Simulation summary

Calculations on the Al–K complex (Al(Si)–K(i)) in α-quartz SiO2 (charge +1, spin 1/2, about C1 symmetry, nucleus: Al with 4 O at 1.68 to 1.79 Å, part of the defect, 1.79 Å from the atom with the most spin) with PBEsol on HSE06 geometries (remark: HSE06, which gave the structure, may spread the hole too far; the isotropic part lacks core polarization) yield a ²⁷Al isotropic hyperfine coupling constant of -21.9 MHz and a ²⁷Al anisotropic hyperfine constant b (A∥ = a + 2b) of -0.57 MHz.
Calculations on a C atom (in C8H24N4Ta; bonded to 3 H and N; one of 8 alike) of the adsorbed product of the step O-H* + Ta(NMe2)5 → O-Ta(NMe2)4* + HNMe2 on hydroxylated m-HfO2(001) slab with 7.6 bridge-bonded OH per nm² of surface (adsorbate coverage of 0.95 per nm²) with PBEsol ΔSCF on r²SCAN+rVV10 geometries (remark: not checked against measurements; the product may have lower forms) yield a C 1s core-level shift vs. C bonded to 3 H and N in gas-phase Ta(NMe2)5 of -0.20 eV.